Simulation summary

Ru3GeSi2 (space group P4/mmm), neutral Ru-on-Si antisite, 24-atom cell by r2SCAN -> average outward breathing displacement of the defect's nearest neighbours 0.052 Å, largest host-atom relaxation distance 0.065 Å
InAl9Sb10 (space group P1), neutral In-on-Al antisite (site 4 of 9), 40-atom cell by r2SCAN -> average outward breathing displacement of the defect's nearest neighbours 0.110 Å, largest host-atom relaxation distance 0.138 Å
hexagonal Sn3AgPd5 (space group P6_3/mcm), neutral Sn vacancy, 36-atom cell by r2SCAN -> average outward breathing displacement of the defect's nearest neighbours -0.174 Å, largest host-atom relaxation distance 1.373 Å
trigonal BiInAu (space group P3m1), neutral Au on the Bi site (next to 4 Au, 3 Bi and 3 In), 36-atom cell by r2SCAN -> average outward breathing displacement of the defect's nearest neighbours -0.048 Å, largest host-atom relaxation distance 0.183 Å
hexagonal Sn3AlZr5 (space group P6_3/mcm), neutral Sn vacancy, 36-atom cell by r2SCAN -> average outward breathing displacement of the defect's nearest neighbours -0.021 Å, largest host-atom relaxation distance 0.083 Å
monoclinic ZnSr2Ba (space group C2/m), neutral Ba vacancy, 32-atom cell by r2SCAN -> average outward breathing displacement of the defect's nearest neighbours -0.027 Å, largest host-atom relaxation distance 0.698 Å
Ta5WC6 (space group C2/m), neutral Ta vacancy (site 3 of 3), 36-atom cell by r2SCAN -> average outward breathing displacement of the defect's nearest neighbours 0.018 Å, largest host-atom relaxation distance 0.131 Å
tetragonal ZnSc2Mg (space group P4/mmm), neutral Mg vacancy, 32-atom cell by r2SCAN -> average outward breathing displacement of the defect's nearest neighbours -0.005 Å, largest host-atom relaxation distance 0.118 Å
cubic Mn3Cr4CeO12 (space group Im-3), neutral Mn vacancy, 40-atom cell by PBEsol (remark: not the ground state) -> average outward breathing displacement of the defect's nearest neighbours 0.181 Å, largest host-atom relaxation distance 0.209 Å
Ti2CrCoPt2Al2 (space group P-4m2), neutral Al-on-Cr antisite, 32-atom cell by PBEsol -> average outward breathing displacement of the defect's nearest neighbours 0.082 Å, largest host-atom relaxation distance 0.085 Å
rhombohedral Ga4BAs5 (space group R3m), neutral Ga vacancy (site 1 of 4), 40-atom cell by r2SCAN -> average outward breathing displacement of the defect's nearest neighbours -0.177 Å, largest host-atom relaxation distance 0.266 Å
hexagonal Pd3Zr3Mg2 (space group P6_3/mcm), neutral Mg on the Zr site, 32-atom cell by r2SCAN -> average outward breathing displacement of the defect's nearest neighbours -0.007 Å, largest host-atom relaxation distance 0.064 Å
tetragonal yttrium oxychloride (space group P4/nmm), neutral Y vacancy, 24-atom cell by r2SCAN -> average outward breathing displacement of the defect's nearest neighbours 0.139 Å, largest host-atom relaxation distance 0.145 Å
SnSi7Ge8 (space group Amm2), neutral Si vacancy (site 4 of 4), 32-atom cell by r2SCAN -> average outward breathing displacement of the defect's nearest neighbours -0.151 Å, largest host-atom relaxation distance 0.375 Å
monoclinic Sn2Cd2PSb3 (space group C2), neutral P vacancy, 32-atom cell by PBEsol -> average outward breathing displacement of the defect's nearest neighbours -0.451 Å, largest host-atom relaxation distance 0.673 Å
ScMnAlS4 (space group Imma), neutral Sc vacancy, 28-atom cell by r2SCAN -> average outward breathing displacement of the defect's nearest neighbours -0.020 Å, largest host-atom relaxation distance 0.245 Å
hexagonal In3As2Sb (space group P6_3mc), neutral Sb vacancy, 36-atom cell by r2SCAN -> average outward breathing displacement of the defect's nearest neighbours -0.273 Å, largest host-atom relaxation distance 0.537 Å
tetragonal ScGeNbO6 (space group P4_2nm), neutral O vacancy (site 3 of 3), 36-atom cell by r2SCAN -> average outward breathing displacement of the defect's nearest neighbours -0.135 Å, largest host-atom relaxation distance 0.697 Å
tetragonal Al5ZnS8 (space group I-4m2), neutral S vacancy (next to 3 Al and 1 Zn), 28-atom cell by r2SCAN -> average outward breathing displacement of the defect's nearest neighbours -0.488 Å, largest host-atom relaxation distance 1.793 Å
orthorhombic Zn3Cd2MgTe6 (space group Pmm2), neutral Te vacancy (site 4 of 6), 24-atom cell by r2SCAN -> average outward breathing displacement of the defect's nearest neighbours -0.241 Å, largest host-atom relaxation distance 1.116 Å
rhombohedral Pt9Mg2Ca (space group R-3m), neutral Pt vacancy (6-fold site), 36-atom cell by r2SCAN -> average outward breathing displacement of the defect's nearest neighbours -0.203 Å, largest host-atom relaxation distance 0.454 Å
tetragonal Ni9PdHf2 (space group P4/mmm), neutral Pd vacancy, 48-atom cell by r2SCAN -> average outward breathing displacement of the defect's nearest neighbours -0.080 Å, largest host-atom relaxation distance 0.113 Å
cubic Ca3SbBr3 (space group Pm-3m), neutral Sb on the Br site, 28-atom cell by r2SCAN -> average outward breathing displacement of the defect's nearest neighbours 0.098 Å, largest host-atom relaxation distance 0.098 Å
hexagonal SnPd2 (space group P-62m), neutral Sn vacancy (9-fold site), 27-atom cell by r2SCAN -> average outward breathing displacement of the defect's nearest neighbours -0.101 Å, largest host-atom relaxation distance 0.177 Å
tetragonal Ga4V2Sc (space group I4/mmm), neutral Ga vacancy, 28-atom cell by r2SCAN -> average outward breathing displacement of the defect's nearest neighbours -0.063 Å, largest host-atom relaxation distance 0.284 Å
orthorhombic Ba2Se3 (space group Cmc2_1), neutral Se vacancy (site 3 of 3), 30-atom cell by HSE06 -> average outward breathing displacement of the defect's nearest neighbours -0.921 Å, largest host-atom relaxation distance 1.269 Å
trigonal LuY3La2O9 (space group P3m1), neutral Lu on the Y site (site 2 of 3), 45-atom cell by r2SCAN -> average outward breathing displacement of the defect's nearest neighbours -0.022 Å, largest host-atom relaxation distance 0.032 Å
rhombohedral PuSrO4 (space group R-3m), neutral Pu on the Sr site, 24-atom cell by PBEsol -> average outward breathing displacement of the defect's nearest neighbours -0.220 Å, largest host-atom relaxation distance 0.237 Å
tetragonal CoHfGe (space group P4/nmm), neutral Ge vacancy, 24-atom cell by r2SCAN -> average outward breathing displacement of the defect's nearest neighbours -0.028 Å, largest host-atom relaxation distance 0.199 Å
trigonal Au6Sr2Ge3 (space group P31m), neutral Sr vacancy, 33-atom cell by r2SCAN -> average outward breathing displacement of the defect's nearest neighbours -0.092 Å, largest host-atom relaxation distance 0.593 Å
rhombohedral WVNb2C3 (space group R3m), neutral vanadium vacancy, 28-atom cell by r2SCAN -> average outward breathing displacement of the defect's nearest neighbours 0.038 Å, largest host-atom relaxation distance 0.179 Å
tetragonal AgNiMg2 (space group P4/mmm), neutral Ag on the Ni site, 32-atom cell by r2SCAN -> average outward breathing displacement of the defect's nearest neighbours 0.082 Å, largest host-atom relaxation distance 0.082 Å